DFT-r2SCAN gives a (101)-oriented surface of khatyrkite (Al₂Cu) (5.6-Å-thick slab) a surface energy of 1.2 J/m².
LAK predicts that Au substituting for Pd in cubic RuPdP (F4̄3m) (substitution level 1/8) (remark: doubtful: it includes the strain energy of another functional's geometry) has a substitution energy of 1.4 eV.
DFT-PBEsol predicts that cubic NbW (Fd3̄m) has a mean atomic volume of 16 Å³ per atom.
PBEsol+DMFT predicts that neutral Co on the Rh site in cubic NbRhCo₄ (F4̄3m) (supercell of 24 atoms) has a largest paramagnetic-state d-shell local moment at long times of 1.355 μB and a largest instantaneous d-shell moment m_inst of 1.789 μB.
DFT-PBEsol predicts that a (010)-oriented surface of monoclinic PtPdTe₂Se₂ (P2₁/c) (9.8-Å-thick slab) has a surface energy of 0.5 J/m².
r2SCAN-L predicts that Ag substituting for Zn in cubic CaScZn₄ (F4̄3m) (substitution level 1/16) has a DOS near EF (about ±0.4 eV) of 0.555 states/eV per atom.
DFT (LDA) gives a neutral Cl-on-At antisite in La2Cl5At (Pm) (32-atom cell, from the pure elements) (remark: doubtful: it includes the strain energy of another functional's geometry) an E_form of -1.2 eV.
r2SCAN+D3(BJ)-ATM predicts that Ge substituting for In (site 1 of 2) in tetragonal ordered In₀.₅Ga₀.₅As (I4̄2m) (substitution level 1/8) (remark: doubtful: it includes the strain energy of another functional's geometry) has a substitution energy of 1.3 eV.
PBE0 gives Sb substituting for Cu in chalcopyrite copper indium telluride (substitution level 1/8) (remark: doubtful) a net spin magnetic moment per cell of 0.000 μB.
HISS predicts that InGaAl3Sb5 (R3m) has a calculated band-gap energy of 1.1 eV.
DFT-HSE06 gives a neutral Pt monovacancy (7-fold site) in monoclinic Ba₃Pt₇Pd₂ (C2/m) (36-atom supercell, elemental reference states) (remark: doubtful: it includes the strain energy of another functional's geometry) an E_form of 1.8 eV.
Measurements on GaTe (C2/m) find an ionisation energy of 4.95 eV. PBE0@PBE predicts that a nanosheet of monoclinic gallium telluride (C2/m) (2 layers thick) has an IP of 5.6 eV.